When LiFeAlSi in F-43m is calculated with r²SCAN, the net spin moment is 0.00 μB/atom.
When KAgTe in Cmme is calculated with r²SCAN, the density is 3.89 g cm⁻³ and the cohesive energy is 2.63 eV/atom.
When Y3Cu3Sb4 in I-43d is calculated with evGW0 from PBE, the smallest direct gap from eigenvalue self-consistent GW0 is 0.73 eV.
When Mn6Pt9Ga4 in P4/mmm is calculated with r²SCAN, the highest magnetic moment on any atom is 4.06 Bohr magnetons, the μ_0M is 0.00 T, the absolute value of the spin polarization at E_F is 0.0 % and the energy by which FM order is favored over the best competing order is -145.6 meV per magnetic atom.
When Ac2TiO2N2 in I4/mmm is calculated with r2SCANh, the theoretical bandgap energy is 1.54 eV.
We ran r2SCAN+rVV10 on CuSiO2F2 in P21/m and found that its modulus of elasticity in shear is 20 GPa and its modulus of elasticity is 50 GPa.
We ran r²SCAN on V2O5 in Fdd2 and found that its density is 2.23 g cm⁻³, its decomposition energy (negative if stable) is 40 meV/atom and its cohesive energy is 5.79 eV/atom. Measurements on V2O5 (orthorhombic, Pmmn) find a density of 3.35 g/cm³ (theoretical density) and a cohesive energy of 3802 kJ/mol (atomization energy at 0 K).
When Sr2MnTcO5 in Ima2 is calculated with r2SCAN+U, the volume is 14.0 Å³/atom.
We ran HSE06 on LuAgOTe in P4bm and found that its theoretical lowest direct bandgap is 1.90 eV.
When NaNiMnO4 in P21/m is calculated with r2SCAN+U, the volume is 11.3 Å³/atom.
We ran r2SCAN+U on Ni2InSbO6 in R3 and found that its density is 6.73 g cm⁻³ and its decomposition energy (negative if stable) is 3 meV/atom.
We ran r2SCAN+rVV10 on CoTiO2(OH)3 in Cm and found that its ΔH_f is -1.76 eV/atom.